Calculated properties

zinc-blende gallium phosphide, Cd_Ga–Mg_Ga pair, charge -1, spin 1/2, about Cs symmetry, nucleus: P with 3 Ga at 2.33 to 2.35 Å and 1 Cd at 2.52 Å, 3.92 Å from the atom with the most spin by HSE06 hybrid DFT → integrated spin magnetization in the atom's Voronoi volume 0.143 electrons, integrated s spin density inside the atomic PAW sphere 0.005 electrons, atomic p spin population ρ_p (PAW sphere) 0.086 electrons
a Si dangling bond (backed by two Si and one O) with added NH2 near the interface of SiO2 on Si0.75Ge0.25(001) strained to Si, 0.8 Å into the Si0.75Ge0.25 from interface 2 by r2SCAN meta-GGA (remark: one site in one model; the site was built around H, so may be tight; a lower structure may be missing; its depth differs with its charge; not checked against measurements) → passivation reaction energy (negative = exothermic) with N2 and H2 molecules as reservoirs, E_F at mid-gap of Si0.75Ge0.25 -1.67 eV, reaction energy of passivation by NH3 with 1/2 H2 released (negative if exothermic), E_F at mid-gap of Si0.75Ge0.25 -0.68 eV
otherwise H-terminated Si(001)-(2×1), reaction Ga(CH3)2* + H* → GaCH3* + CH4(g) (elimination from an adsorbed fragment; the group's CH3 leaves with the other site's H, and its Ga atom bonds to that site) at the two atoms of one dimer (Si-Ga(CH3)2 and Si-H), lateral cell size 2.36 nm² by r2SCAN+rVV10 → TS bond length of the new C-H bond 1.47 angstrom, TS bond length of the new Ga-Si bond 2.69 angstrom, TS bond length of the scissile Ga-C bond 2.19 angstrom, TS bond length of the scissile Si-H bond 1.95 angstrom, lower bound on the magnitude of the unstable-mode frequency at the transition state 1279 cm^-1
the reaction Rh(CH2CHCHCH2)(Cp)* → Rh(CH2CHCHCH2)* + (Cp)* on Rh(100) by harmonic transition-state theory on r2SCAN+rVV10//rev-vdW-DF2 (remark: the same calculation in rev-vdW-DF2 missed its lab check on barriers; it probably has a faster way to split) → log10(k_rev/s⁻¹) at 300 °C, per site at unit coverages -0.1, log10 of the probability of reaction per surface impingement from the gas at 300 °C 0.0
hydroxylated α-Al2O3(0001) slab carrying 15.3 bridging OH groups per square nanometer of surface, C atom (in C12H29N3Ta; bonded to 2 H, N and C; one of 4 alike) of the adsorbed product of the step O-H* + Ta(NtBu)(NEt2)3 → O-Ta(NtBu)(NEt2)2* + HNEt2, θ = 0.73 nm⁻² by PBEsol ΔSCF on r2SCAN+rVV10 geometries (remark: its lab check passed, but had no case like this; the product may have lower forms) → C 1s binding energy (referenced to the vacuum level of the adsorbate-free surface, calibrated to one measured line) 289.26 eV
hafnium oxide (Pca2_1, No. 29), Al_Hf–H_i pair, defect charge +1, electron spin 1/2, point symmetry ~C1 by r2SCAN on HSE06 geometries (remark: a lower, rearranged state exists; the electron may be partly the host's own) → total spin population on the Al atoms 0.00 electrons, total spin population on the H atoms 0.00 electrons, total spin population on the Hf atoms -0.03 electrons, total spin population on the O atoms 1.03 electrons
WOF4 on the Si-terminated tetragonal WSi2(112) surface at an initial F coverage of 14.5 atoms/nm², lateral cell area: 1.24 nm² by rev-vdW-DF2 (remark: the surface itself rearranges; the layer has a lower arrangement that the search missed; may include a further rebuilding of the surface) → total net Bader charge summed over the adsorbate atoms -0.01 e, work-function difference between the surface with and without the adsorbate -0.07 eV, largest harmonic frequency of the adsorbed species 1039 cm^-1
Fe_5 on monolayer h-BN, lowest-energy non-flat-lying structure by r2SCAN+rVV10 → minimum Fe–Fe distance within the cluster 2.28 angstrom, minimum distance to surface N atoms 2.10 angstrom, total Bader charge of the cluster 0.28 e, sum of the Hirshfeld spin moments of the cluster atoms 15.9 μ_B, adhesion energy of the cluster to the support, without cluster relaxation energy (positive = attractive) 1.02 eV
rhombohedral lanthanum aluminate (R-3c, No. 167), F_O–N_O pair, global-minimum configuration found for each charge state by DD-r2SCAN (remark: rough, as the host's stress is far from linear; the supercell may bias an open shell's anisotropy; not checked against measurements) → linear strain dependence of the formation energy under in-plane biaxial tension on (001), defect charge +1, Fermi level pinned at the valence band edge -74 meV/%, minimum ∂E_form/∂ε over orientations, uniaxial tension along [100] with lateral relaxation, charge state +1, Fermi level at E_v -50 meV/%, max ∂E_form/∂ε for [100] uniaxial stress, tension positive, maximum taken over orientations, charge state q = +1, ε_F = VBM 6 meV/%
ZnO(0001) (wurtzite, hydroxylated, 5.6 bridging OH/nm²), surface Zn atom (bonded to 4 O; 1.3 Å below the adsorbate-free surface's top heavy atom; one of 3 alike) beside intact adsorbed SiHCl3, θ = 0.92 nm⁻² by PBEsol ΔSCF on r2SCAN+rVV10 geometries (remark: its lab check passed, but had no case like this; the slab has an unscreened polarization field; the slab's own field lowers the top's lines by roughly 0.2 eV against the substrate's; its calibration, in a metal, may not carry over; at best metastable, as a reacted form is lower; a bond of the surface opens) → Zn 2p3/2 binding energy (referenced to the vacuum level of the adsorbate-free surface, calibrated to one measured line) 1024.63 eV
H3PO4-mediated Zn–S bond scission in the ZnS model cluster Zn(OH)(H2O)2-SH in water, 3 additional explicit H₂O, etchant at 1 mol L⁻¹, path starting with binding of the new group at the metal center by ωB97M-V/C-PCM//B3LYP-D4 (remark: this method missed its lab check; the change with temperature is unreliable; the metal has fewer neighbors than in many solids, so may react far more easily than its film; the metal may hold too few waters; ωB97M-V's barriers on metals are below measured ones) → log₁₀(k_TST/s⁻¹) per bond (80 °C, [etchant] = 1 M) 5.0, log₁₀(k_TST/s⁻¹) per bond (160 °C, [etchant] = 1 M) 6.4
hydrolytic cleavage of the Si-C bond in aqueous Si(CH3)(OH)2-CH3 (a cluster representing a low-k OSG dielectric), dissociative (D) path, 3 added explicit waters, pure H2O by B3LYP-D4/C-PCM (remark: this method missed its lab check) → Gibbs free energy increase at 25 °C between the two points that define the ωB97M-V barrier 192.8 kJ mol⁻¹
Br-doped ZnTe (F-43m, 5.6×10²⁰ cm⁻³, 3.12% of Te sites substituted), periodically repeated neutral impurity, at the pure host's r2SCAN+rVV10 lattice constants, SOC not included by r2SCAN meta-GGA (remark: the same calculation in HSE06 missed its lab check) → BM shift (undoped host, RBA, same electron density n) 0.631 eV, electron effective mass from the plasma frequency (undoped host, rigid bands, same n) 0.251 m0, ħω_p (unscreened, undoped host in the RBA, equal electron density) 1.75 eV
amorphous Ga-Zn-O with Ga:Zn = 2:1, O atom (bonded to 1 Ga and 3 Zn; 3.76 Å from the defect) at interstitial H (charge +1; as a hydroxyl; nearest metals Ga at 2.3 Å, Zn at 2.6 Å, Zn at 2.6 Å, Ga at 3.1 Å and Zn at 3.1 Å) by HSE06 on r2SCAN geometries (remark: such values missed their lab check; a learned potential made the glass) → ¹⁷O C_Q 4.03 MHz
amorphous Ga-Zn oxide (Ga:Zn = 1:2), Zn atom (bonded to 4 O; 3.31 Å from the defect) at an O vacancy holding two H (charge 0; as two H on metals; the missing O was bonded to 1 Ga and 3 Zn; nearest metals Ga at 1.7 Å, Zn at 2.2 Å, Zn at 2.4 Å, Zn at 2.5 Å and Zn at 3.3 Å) by r2SCAN meta-GGA (remark: not checked against measurements; a learned potential made the glass; includes a lasting rearrangement of the glass; with the core hole its sign may differ) → Zn 1s binding energy shift without final-state effects, relative to the Zn average in the defect-free film 0.08 eV, Zn 1s binding energy shift in the initial-state approximation, relative to the same atom without the defect 0.20 eV
hydroxyl-terminated hexagonal La2O3(0001) with a surface OH density of 10.0 nm⁻², band of the bend of OH bonded to three La (mixed with the bend of OH bonded to two La; the 2nd highest in wavenumber of 4 such; one mode per cell) at the reacting site before the step O-H* + HfCl4 → O-HfCl3* + HCl, A_cell = 1.2 nm² by rev-vdW-DF2 (remark: not checked against measurements; one of several forms of this termination) → absolute IR intensity A per cell (E-field perpendicular to the surface) 16 km/mol
a-InGaZnO4 model prepared by cooling at 3 K/ps, In atom (bonded to 5 O; 3.53 Å from the defect) at an O vacancy holding one H (charge -1; as H on metal; the missing O was bonded to 2 In and 1 Zn; nearest metals In at 1.8 Å, In at 1.9 Å, Zn at 2.2 Å, Ga at 3.3 Å and Zn at 3.5 Å) by r2SCAN meta-GGA (remark: such values missed their lab check, which had only other elements; a learned potential made the glass; it may ionize in a larger cell; metals trap two of the electrons, and in HSE06 such forms are almost never as stable as charge +1) → QCC C_Q for In-115 273 MHz, electric field gradient asymmetry parameter 0.37
titanium diboride (P6/mmm, No. 191), Rh_Ti center by optB86b-vdW on r2SCAN geometries (remark: not checked against measurements; may not be converged with the cell's size) → solution energy of Rh relative to bulk Rh and bulk Ti 4.51 eV
an isolated pair of neutral Ta and Pb atoms, lowest electronic state found by scalar-relativistic r2SCAN → energy spacing of the two most stable electronic configurations identified at an interatomic distance of 0.45 Å 0.48 eV, energy spacing of the two most stable electronic configurations identified at an interatomic distance of 0.5 Å 0.38 eV, energy spacing of the two most stable electronic configurations identified at an interatomic distance of 0.6 Å 0.22 eV, energy spacing of the two most stable electronic configurations identified at an interatomic distance of 0.7 Å 0.10 eV, energy spacing of the two most stable electronic configurations identified at an interatomic distance of 0.8 Å 0.17 eV, energy spacing of the two most stable electronic configurations identified at an interatomic distance of 0.9 Å 0.30 eV
gaseous AsCl, name: arsenic monochloride by binary-encounter-Bethe (BEB) theory on G0W0 levels//ωB97X-D3(BJ) (remark: this method missed its lab check) → peak total electron-impact ionisation cross-section 7.68 Å²
chlorine at the Σ17 (530)[001] symmetric tilt boundary of bcc W, solute swapped for a W atom 1.8 Å from the plane of the boundary, one per 0.88 nm² of boundary area by r2SCAN meta-GGA (remark: this method missed its lab check; the solute relaxes over 1 Å off that site) → E_seg vs. substitutional solute in bulk W (E_seg < 0: segregation favored) -2.36 eV
Re_3 cluster on monolayer WS2, lowest-lying isomer found, unreacted with the support by DFT (PBEsol) (remark: the same calculation in r2SCAN+rVV10 missed its lab check; the intact adatom is only metastable; rests on an intact structure that is metastable against reacting with the surface) → island binding energy per atom with respect to well-separated adatoms (> 0 if bound) 2.51 eV, energy required to detach a single atom from the cluster onto the bare surface as an isolated adatom 4.33 eV
wurtzite aluminum nitride, Hf_Al–Zr_Al pair, charge -1, spin 1/2, about Cs symmetry, nucleus: Zr with 5 N at 2.11 to 2.67 Å, part of the defect and with the most spin by DD-PBE0 on HSE06 geometries (remark: hardly checked against measurements for such a metal; the orbital term is left out, and may be large; the isotropic part lacks core polarization) → ⁹¹Zr anisotropic hyperfine coupling constant b (A∥ = a + 2b) 9.71 MHz
InP (F-43m) with Cl on 3.12% of the P sites (6.1×10²⁰ cm⁻³), periodic array of neutral dopants, at the undoped r2SCAN+rVV10 lattice, site symmetry m, no spin-orbit coupling by LAK on r2SCAN geometries (remark: not checked against measurements; the host is distorted throughout the cell) → doping-induced valence band edge shift (aligned at the host cores) -0.016 eV, spectral weight P_Km(k) of the valence band edge state 77 %, projection of the VBM state onto Cl 1.6 %, doping-induced conduction band edge shift (aligned at the host cores) 0.061 eV, spectral weight retained by the conduction band edge 78 %, CBM weight on Cl 0.1 %
reaction of BI(CH3)2 with HI to form BI2CH3 and CH4 in the gas phase by ωB97X-D3(BJ) → activation entropy at 298 K and 1 bar relative to the separated reactants on the singlet surface -159.1 J/(mol K), ZPE(TS) − ΣZPE(isolated reactants) for the singlet path 6.6 kJ mol⁻¹
m-HfO2(001) between two Ti3AlC(001) contacts, O atom (bonded to 1 Al at 2.01 Å, 1 Ti at 2.03 Å and 2 Hf at 2.09 to 2.12 Å; 2.4 Å from the defect's centre; 1.5 Å into the monoclinic HfO2(001) from the electrode's outer plane) at interstitial H (1.8 Å into the monoclinic HfO2(001) from the electrode's outer plane) in a stack by PBEsol ΔSCF on r2SCAN geometries (remark: atoms' shifts narrowly missed their lab check; one small model of the interface; the stack's own moments are left out; the shift's zero is unsure by a few tenths of an eV) → O 1s core-level shift relative to the mean binding energy 3 to 5.5 Å from the metal in defect-free monoclinic HfO2(001) -0.35 eV, initial-state O 1s binding-energy shift with respect to the mean peak position 3–5.5 Å from the metal in monoclinic HfO2(001) without the defect -0.06 eV, final-state contribution to the O 1s core-level shift relative to the average line 3 to 5.5 Å from the metal in defect-free monoclinic HfO2(001) -0.29 eV
aqueous cleavage of the Si-N bond of Si(OSiH3)2(NH2)-NHSiH3 (a cluster model of silicon oxynitride) by HO2⁻ (keeping its O-O bond), explicit solvation by 3 further H2O, 1 mol dm⁻³ etchant, by an associative mechanism by B3LYP-D4/C-PCM (remark: this method missed its lab check; probably overstates the barrier, as another protonated group would leave first; ωB97M-V's Si-N barriers are far below those from measured etch rates) → Gibbs free energy increase at 25 °C between the two points that define the ωB97M-V barrier 36.2 kJ mol⁻¹
bare Ir(111), ordered monolayer of the carboxylic acid C5H10O2 (R-COOH → RCOO* + ½ H2, R = butyl), 5.24 molecules per nm², 1 per cell by r2SCAN+rVV10 on rev-vdW-DF2 geometries (remark: this kind of calculation missed its lab check; such changes were mostly too negative) → overlayer-induced change in work function ΔW -2.32 eV
zinc-blende gallium arsenide, B_i center, charge state -1 by r2SCAN meta-GGA → nearest-neighbor B–Ga distance 2.00 angstrom, bond-stretching force constant k between B and its nearest Ga neighbor 12.2 eV/Å², B–As interatomic distance (2 closest As neighbours) 2.06 angstrom, harmonic boron–arsenic stretch constant for the 2 closest arsenic atoms 7.9 eV/Å², separation of boron from its 2nd nearest neighbouring gallium atom 2.15 angstrom, bond-stretching force constant between boron and its 2nd closest gallium atom 6.1 eV/Å²
NH-terminated TiN(111) (1 ML of NH on the sites of the next N layer), reacted H2O2 (split into O (on Ti) and H2O (with no bond to the surface)), θ = 1.08 nm⁻² by r2SCAN on r2SCAN+rVV10 geometries (remark: an idealized termination; other products may be lower) → work function with the adsorbate present 3.56 eV
gas-phase abstraction from Nb(CH3)3Cl2 by CH3 to form Nb(CH2)(CH3)2Cl2 and CH4 by r2SCAN-D4//ωB97X-D3(BJ) (remark: the same calculation in ωB97M-V missed its lab check on activation energies) → enthalpy of activation at 298 K (doublet pathway, from separated reactants) 15.1 kJ mol⁻¹
Bi3SbTe6 (R-3m), interstitial F, an ordered alloy, in the growth that favours it most, with chemical potentials relative to the elements of -3.34 eV for F by r2SCAN+rVV10 with HSE06 band edges (remark: a lower state may be missing; not checked against measurements) → defect formation energy at the valence band maximum (q = +1) 1.16 eV, defect formation energy at the valence band maximum (q = -1) 1.25 eV, formation energy (E_F = E_g/2) 0.90 eV